[LDA] hexagonal MnFe2Co (P-6m2): near-Fermi-level density of states (DOS, window half-width ≈ 0.2 eV) = 1.578 states/eV per atom, mean Fermi velocity ⟨v_F⟩ = 2.458 10⁵ m/s, maximum spin magnetic moment on a single atom = 0.000 Bohr magnetons
[LAK] SrAl2Ge2 (P-3m1): near-Fermi-level density of states (DOS, window half-width ≈ 0.2 eV) = 0.038 states/eV per atom
[PBE] monoclinic PtNi3Si4 (Pm): near-Fermi-level density of states (DOS, window half-width ≈ 0.2 eV) = 0.286 states/eV per atom
[PBE] tetragonal AgCu2AuSn2 (I4mm): near-Fermi-level density of states (DOS, window half-width ≈ 0.2 eV) = 0.338 states/eV per atom
[PBEsol] orthorhombic LaNiZn2 (Cmmm), [010] axis strained uniaxially by +2.4%: near-Fermi-level density of states (DOS, window half-width ≈ 0.2 eV) = 0.630 states/eV per atom, uniaxial stress (+ tensile, − compressive) = 1.710 GPa
[rev-vdW-DF2] monoclinic SbGaSe2Te (Cm): near-Fermi-level density of states (DOS, window half-width ≈ 0.2 eV) = 0.184 states/eV per atom
[r2SCAN+D3(BJ)] 2H-niobium diselenide: near-Fermi-level density of states (DOS, window half-width ≈ 0.2 eV) = 0.927 states/eV per atom, Hill shear modulus = 22.85 GPa, Young's modulus (Voigt–Reuss–Hill average) = 58.84 GPa, elastic stiffness c11 = 151.2 GPa, elastic stiffness c12 = 52.57 GPa, elastic stiffness c13 = 9.91 GPa; vs lab value: C11 = 106 GPa, C12 = 14 GPa, C13 = 31 GPa
[rSCAN] tetragonal ordered W0.5Mo0.5S3 (P4mm) (remark: doubtful): near-Fermi-level density of states (DOS, window half-width ≈ 0.2 eV) = 0.220 states/eV per atom
[PBEsol] cubic Ta2MoOs (Fm-3m): near-Fermi-level density of states (DOS, window half-width ≈ 0.2 eV) = 0.281 states/eV per atom, mean Fermi velocity ⟨v_F⟩ = 5.257 10⁵ m/s
[PBEsol] orthorhombic ordered Hf0.2Ti0.8N (Immm), under +3.6% shear between [010] and [001]: near-Fermi-level density of states (DOS, window half-width ≈ 0.2 eV) = 0.408 states/eV per atom
[PBEsol] MnFeCo6 (P4/mmm), +1.6% biaxial strain in the (110) plane, other dimensions held (remark: doubtful): near-Fermi-level density of states (DOS, window half-width ≈ 0.2 eV) = 1.216 states/eV per atom, spin polarization ratio near the Fermi energy = -58.88 %, maximum spin magnetic moment on a single atom = 2.609 Bohr magnetons, strain energy per atom = 8.222 meV atom⁻¹, direction-averaged in-plane stress σ_ip (positive for tension) = 7.663 GPa
[vdW-DF-C09] hexagonal cobalt(II) selenide (P6_3/mmc), at a pressure of 4 GPa: near-Fermi-level density of states (DOS, window half-width ≈ 0.2 eV) = 0.993 states/eV per atom, mean Fermi velocity ⟨v_F⟩ = 3.095 10⁵ m/s
[PBE+rVV10L] MnP-type nickel monosilicide (Pnma), at a pressure of 10 GPa: near-Fermi-level density of states (DOS, window half-width ≈ 0.2 eV) = 0.234 states/eV per atom
[PBEsol+SOC] tetragonal InBSb2 (P-4m2), +3% biaxial strain parallel to (100): near-Fermi-level density of states (DOS, window half-width ≈ 0.2 eV) = 0.266 states/eV per atom, mean Fermi velocity ⟨v_F⟩ = 5.359 10⁵ m/s
[PBE+D3(BJ)-ATM] Pt2SnTe6 (P-3m1), -3% uniaxial strain along [1-100]: near-Fermi-level density of states (DOS, window half-width ≈ 0.2 eV) = 0.462 states/eV per atom, strain energy per atom = 5.373 meV atom⁻¹, uniaxial stress (+ tensile, − compressive) = -2.061 GPa
[r2SCAN] trigonal Au2PbSnO4 (P-3m1): near-Fermi-level density of states (DOS, window half-width ≈ 0.2 eV) = 0.352 states/eV per atom
[WC] In2S2Te (I4/mmm): near-Fermi-level density of states (DOS, window half-width ≈ 0.2 eV) = 0.845 states/eV per atom
[PBE] cubic zirconium monoarsenide (F-43m): near-Fermi-level density of states (DOS, window half-width ≈ 0.2 eV) = 0.683 states/eV per atom, mean Fermi velocity ⟨v_F⟩ = 4.374 10⁵ m/s
[RPBE] trigonal TiWC (P3m1), at a pressure of 10 GPa: near-Fermi-level density of states (DOS, window half-width ≈ 0.2 eV) = 0.306 states/eV per atom, mean Fermi velocity ⟨v_F⟩ = 2.232 10⁵ m/s
[TPSS] MoN (P63/mmc), -1.6% biaxial strain in the (0001) plane: near-Fermi-level density of states (DOS, window half-width ≈ 0.2 eV) = 0.351 states/eV per atom
[PBEsol] orthorhombic TiWSi4 (Amm2), ε = -3.6% along [001], all other strain components zero: near-Fermi-level density of states (DOS, window half-width ≈ 0.2 eV) = 0.478 states/eV per atom, strain energy per atom = 17.09 meV atom⁻¹, uniaxial stress (+ tensile, − compressive) = -11.59 GPa
[rSCAN] CrB-type CaSi (Cmcm): near-Fermi-level density of states (DOS, window half-width ≈ 0.2 eV) = 0.391 states/eV per atom
[LDA+SOC] CsCl-type ruthenium aluminide: near-Fermi-level density of states (DOS, window half-width ≈ 0.2 eV) = 0.794 states/eV per atom, mean Fermi velocity ⟨v_F⟩ = 5.451 10⁵ m/s
[PBE] CrBi2S2Te2, ultrathin sheet: near-Fermi-level density of states (DOS, window half-width ≈ 0.2 eV) = 0.558 states/eV per atom, spin polarization ratio near the Fermi energy = 99.97 %, maximum spin magnetic moment on a single atom = 3.578 Bohr magnetons